{"formula": "AlMe2Cl adsorbed on bare Ge(111), with adatoms and rest atoms (2×2)", "case": "coverage 0.60 × 10¹⁴ cm⁻², molecular state", "xc": "rev-vdW-DF2//r2SCAN+rVV10", "remark": "the same calculation in r2SCAN+rVV10 missed its lab check", "adsorption energy relative to ½ [AlMe2Cl]2 [eV]": -0.32}
{"formula": "α-cristobalite SiO2(101) slab terminated by 4.9 single Si–OH groups per nm² of surface", "case": "etch step (*O)2Si(OH)2 + HF(g) → (*O)SiF(OH)2 + *OH (HF breaking the Si-O back bond; once the site has reacted with 1 H2O), periodic slab with a lateral area of 1.63 nm²", "xc": "rev-vdW-DF2//r2SCAN+rVV10", "remark": "not checked against measurements", "E_ads = E(surface + reactant) − E(surface) − E(reactant) [eV]": -0.65, "product energy relative to the separated reactants [eV]": -0.37, "E(product) − E(separated reactants) at the best site found [eV]": -0.56}
{"formula": "wurtzite Al0.67Sc0.33N with Mg on 2.08% of the cation sites and Hf on 2.08% of the cation sites", "case": "stress-free, one quasi-random Al30Sc16HfMgN48 cell, single domain", "xc": "HSE06", "remark": "not checked against measurements", "e33 [C/m2]": 2.62, "e31 [C/m2]": -0.72, "e15 [C/m2]": -0.22, "e31,f [C/m2]": -2.49}
{"formula": "decomposition of HCN* into CN* and H* over Si/Ti-terminated TiSi2(131) in the C54 phase (lattice constants ordered a < b < c)", "xc": "harmonic transition-state theory on RPBE//rev-vdW-DF2", "log10 of the site-normalized backward rate constant in s⁻¹ at unit coverages, 300 °C": 9.6, "log10 of the reactive uptake coefficient per gas-surface collision at T = 300 °C": 0.0}
{"formula": "gaseous [Li(OMe)]2", "xc": "PBE0-D3(BJ)", "permanent electric dipole moment [D]": 0.01, "E(HOMO) [eV]": -6.12, "calculated E_LUMO − E_HOMO [eV]": 5.64, "ZPE [kJ/mol]": 223.2, "standard entropy S° at 298 K [J/(mol K)]": 377, "harmonic IR peak position of the most intense band [1/cm]": 1191}
{"formula": "Au_3 cluster on the clean α-Al2O3(0001) surface", "case": "most stable isomer not lying flat on the surface", "xc": "r2SCAN+rVV10", "shortest Au-Au bond length in the cluster [Å]": 2.53, "shortest interatomic distance to O in the surface [Å]": 2.11, "net Bader charge of the cluster [e]": -0.16, "total Hirshfeld spin moment of the cluster [μB]": 0.8, "E_adh (vs. isolated cluster at its as-adsorbed geometry, positive if bound) [eV]": 2.77}
{"formula": "InGaZnO4 (indium gallium zinc oxide)", "sg": "P2/m", "case": "native zinc interstitial, cation-ordered structure, lowest-energy configuration for each charge state", "xc": "HSE06", "remark": "the same atoms are lower as another defect; not checked against measurements", "lowest principal value of the elastic dipole tensor for q = +2, EF = E_VBM (positive = expansive) [eV]": 7.8, "middle eigenvalue of the elastic dipole tensor, charge state +2, EF at the valence band maximum (positive for lattice expansion) [eV]": 14.8, "highest principal component of the elastic dipole tensor, P_max (charge state +2, Fermi level at the valence band maximum, positive for expansion of the host) [eV]": 32.6}
{"formula": "ZrRu3C", "sg": "Pm-3m", "case": "r2SCAN structure", "xc": "r2SCAN + Boltzmann transport with a constant mean free path", "remark": "not checked against measurements", "three-axis average of the transverse orbital MR at a field-mean free path product of 100 T nm [%]": 0.37, "three-axis average of the transverse orbital MR at a field-mean free path product of 1000 T nm [%]": 24, "relative resistivity change from orbital motion in a longitudinal magnetic field, averaged over three axes at Bℓ = 100 T nm [%]": 0.027, "relative resistivity change from orbital motion in a longitudinal magnetic field, averaged over three axes at Bℓ = 1000 T nm [%]": 0.87}
{"formula": "cubic InP", "sg": "F-43m", "case": "boron-on-phosphorus substitution, best-case growth conditions for incorporation, μ_B = -0.28 eV and μ_P = -0.71 eV with the elemental standard states as zero", "xc": "r2SCAN+rVV10 with HSE06 band edges", "remark": "not checked against measurements", "E_f(q = 0, EF = E_VBM) [eV]": 3.59, "E_f(q = -1, EF = E_VBM) [eV]": 3.70, "E_f(q = -2, EF = E_VBM) [eV]": 4.37, "formation energy with the Fermi level at midgap [eV]": 2.95}
{"formula": "Ca-Zr co-doped wurtzite AlN with 16.7% Ca and 16.7% Zr on the cation sites", "case": "(0001) film, +3% epitaxial strain, one Al32Ca8Zr8N48 SQS supercell", "xc": "r2SCAN", "remark": "not checked against measurements", "low-frequency dielectric constant for E ⊥ c, clamped cell": 10.89, "static dielectric constant along c at fixed strain": 14.36}
{"formula": "the reaction Al(C2H5)2(acac)* → Al(C2H5)(acac)* + C2H5* on Al/Rh-terminated RhAl(110)", "case": "acac: acetylacetonate", "xc": "harmonic transition-state theory on RPBE//rev-vdW-DF2", "remark": "DFT didn't follow the whole path", "log10 of the site-normalized backward rate constant in s⁻¹ at unit coverages, 300 °C": 2.4, "log10 of the reactive uptake coefficient per gas-surface collision at T = 300 °C": -21.4}
{"formula": "gas-phase dissociative ionization e⁻ + iPr-fmd → CH3CHNCHNCH(CH3)2 + CH3⁺ + 2 e⁻", "case": "parent molecule: the neutral radical of the N,N'-diisopropylformamidinato ligand", "xc": "r2SCAN-D4//ωB97X-D3(BJ)", "remark": "not checked against measurements", "thermochemical threshold Eth(0 K) [eV]": 11.27}
{"formula": "V_O defect in amorphous In-Ga-Zn oxide, In/Ga/Zn = 5/1/6", "case": "S4 (162-atom structural model)", "xc": "r2SCAN", "remark": "a learned potential made the glass; not checked against measurements; the RPA puts such levels lower in energy; corrected for the glass's own relaxation; the neutral vacancy may ionise in a larger cell", "defect level +2/0 below EC (positive = below the CBM), with each charge state at its minimum-energy site [eV]": -0.52}
{"formula": "the gas-phase protolysis SiH(CH3)3 + CH3OH → SiH(CH3)2(OCH3) + CH4", "xc": "r2SCAN-D4//ωB97X-D3(BJ)", "remark": "the same calculation in ωB97M-V missed its lab check on activation energies", "enthalpic barrier at 298 K from infinitely separated reactants along the singlet reaction path [kJ/mol]": 159.6}
{"formula": "gas-phase reaction [Sb(OH)3]2 → 2 Sb(OH)3", "xc": "ωB97M(2)//PBE0-D3(BJ)", "remark": "not checked against measurements", "ΔH_diss at 298 K [kJ/mol]": 67.7}
{"formula": "freestanding (100)-oriented tetragonal ZrO2 (P42/nmc) thin film with a thickness of 8 cation layers", "case": "indexed with a = 3.6 Å, b = 3.6 Å, c = 5.2 Å, clean slab biaxially strained by -3%", "xc": "one-shot HSE06 on r2SCAN+rVV10 orbitals and geometries", "remark": "not checked against measurements; the film left that phase as it relaxed, and what it became depends on the search; the k-mesh can miss a band edge", "mean IE of the two faces [eV]": 7.14, "average electron affinity (EA) of the top and bottom surfaces [eV]": 2.33, "calculated VBM–CBM gap (counting any surface states) [eV]": 4.8}
{"formula": "wurtzite AlN with Mg on 8.33% of the cation sites and Ge on 8.33% of the cation sites", "case": "stress-free, one quasi-random Al40Mg4Ge4N48 cell", "xc": "LDA", "remark": "the same calculation in r2SCAN+rVV10 missed its lab check", "ε∞ perpendicular to c": 4.59, "high-frequency dielectric constant parallel to the c axis": 4.82}
{"formula": "gaseous SnMe(NH2)3", "case": "name: triamido(methyl)tin", "xc": "CCSD(T)//ωB97X-D3(BJ)", "remark": "not checked against measurements; the ion is at best metastable", "adiabatic electron affinity (AEA) [eV]": -0.16, "negative-ion vertical detachment energy [eV]": 1.01}
{"formula": "hydroxylated m-HfO2(-111) surface (OH coverage: 2.3 nm⁻² terminal, 2.3 nm⁻² bridging)", "case": "band of the O-H stretch of hydrogen-bonded OH bonded to two Hf (one mode per cell) at the reacting site before the step O-H* + SiMe2(NMe2)2 → O-SiMe2(NMe2)* + HNMe2, lateral cell size 1.3 nm²", "xc": "rev-vdW-DF2", "mean bond length ⟨r⟩ of the stretching bonds [Å]": 1.012}
{"formula": "isolated Al adatom on Al(111) with 0.25 ML of Ge substituted into the surface layer", "xc": "r2SCAN+rVV10", "remark": "the added element's arrangement is assumed", "energy change on swapping places with a surface atom [eV]": -1.005}
{"formula": "IrIn2", "sg": "Fddd", "case": "r2SCAN structure, axes a < b < c", "xc": "HSE06", "average carrier speed at the Fermi level [×10⁵ m/s]": 7.35}
{"formula": "amorphous indium gallium zinc oxide with an atomic ratio of In:Ga:Zn = 2:1:2", "case": "In atom (bonded to 5 O at 2.12 to 2.25 Å), pristine structure from quench run 2", "xc": "HSE06 on r2SCAN geometries", "remark": "such values missed their lab check, which had only other elements; a learned potential made the glass", "C_Q(¹¹⁵In) [MHz]": -191}
{"formula": "organosilicate glass (SiCOH) with one methyl group to each Si (modelled as Si22C22O33H66)", "case": "one H2O molecule, at one cell's lowest site, centred 2.51 Å from the nearest atom of the undisturbed glass, closest contact H to O 2.07 Å", "xc": "PBE0-D3(BJ) on r2SCAN+rVV10 geometries", "remark": "not checked against measurements; the glass is a bond-switching model", "E(host + dissolved gas) − E(host) − E(free gas) [eV]": -0.51}
{"formula": "FSG (SiOF) with 7 at.% F (modeled as Si36F8O68)", "case": "one HF molecule, at the bottleneck of one simulation cell, centered 2.65 Å from the nearest atom of the unperturbed glass, shortest guest–host contact H···O 2.19 Å", "xc": "transition-state theory on r2SCAN+rVV10", "remark": "not checked against measurements; the glass is a bond-switching model; may hold only below about 10^4 Pa; the gas only turns or shifts at the saddle; uncertain by an order of magnitude or more; a real film may be far more permeable", "log10 permeability coefficient (mol m⁻¹ s⁻¹ Pa⁻¹) for that cell at 25 °C, dilute gas": -10.4}
{"formula": "gaseous MoF5(hmds)", "case": "hmds: bis(trimethylsilyl)amido", "xc": "PBE0-D3(BJ)", "permanent electric dipole moment [D]": 6.83, "E(HOMO) [eV]": -8.42, "calculated E_LUMO − E_HOMO [eV]": 4.20, "ZPE [kJ/mol]": 635.7, "standard entropy S° at 298 K [J/(mol K)]": 651, "harmonic IR peak position of the most intense band [1/cm]": 675}
{"formula": "the aqueous conversion of [TiF(OH)4]⁻ (trigonal bipyramidal, singlet) to [TiOF(OH)2(H2O)]⁻ (trigonal bipyramidal, singlet)", "case": "balanced by liquid water", "xc": "r2SCAN-D4/SMD//B3LYP-D4 with no outer waters", "remark": "not checked against measurements", "ΔG° at 25 °C [kJ/mol]": 13.4}
{"formula": "h-BN", "case": "potassium-on-boron substitution", "xc": "HSE06", "remark": "the host's gap may be too narrow", "trap level Et − Ev (2−/1−) [eV]": 3.39, "trap depth Ec − Et (2−/1−) [eV]": 2.13}
{"formula": "uncovered (110) face of tungsten", "case": "surface W atom (bonded to H and 10 W, and to Mo of the adsorbate; level with the adsorbate-free surface's top heavy atom) beside reacted Mo(NMe2)4 (split into C8H22MoN4 (on W) and 2 × H (on W)), θ = 0.88 nm⁻²", "xc": "PBEsol ΔSCF on r2SCAN+rVV10 geometries", "remark": "its lab check passed, but had no case like this; other products may be lower", "BE(W 4f7/2) relative to the Fermi edge with single-line experimental calibration [eV]": 31.07, "ΔEB(W 4f7/2) relative to the substrate line [eV]": -0.32}
{"formula": "the reaction NH3* + O* → NH2* + OH* on Al-terminated Al3Ta(110)", "xc": "r2SCAN+rVV10//rev-vdW-DF2", "remark": "not checked against measurements", "ΔrE for separately adsorbed species [eV]": -0.25}
{"formula": "clean Mo(110) single-crystal surface", "case": "ordered monolayer of the thiol C11H22S (R-SH → RS* + ½ H2, R = undec-10-enyl), 4.09 molecules/nm², 2 per cell", "xc": "optB88-vdW on rev-vdW-DF2 geometries", "remark": "this kind of calculation missed its lab check; such changes were mostly too negative; noisy by about 0.05 eV", "work function change upon coating [eV]": -1.65}
{"formula": "conversion of HF + Si(OH)3(OAs(OH)2) to As(OH)3 + SiF(OH)3 in water", "case": "solutes in molecular (undissociated) form, 1 M in pure water, implicit solvation only", "xc": "LC-ωPBE-D3(BJ)/SMD//B3LYP-D4", "remark": "checked against only a few measurements; the continuum hydrates HF too weakly", "reaction free energy at 25 °C [kJ/mol]": -39.8}
{"formula": "isolated neutral Sr–Rh atom pair", "case": "head-on impact, CM-frame energies, lowest electronic state obtained", "xc": "scalar-relativistic MP2", "remark": "not checked against measurements", "distance of closest approach r0 at E = 30 eV [Å]": 1.358, "distance of closest approach r0 at E = 100 eV [Å]": 1.124, "distance of closest approach r0 at E = 300 eV [Å]": 0.906, "distance of closest approach r0 at E = 1000 eV [Å]": 0.665, "distance of closest approach r0 at E = 3000 eV [Å]": 0.472}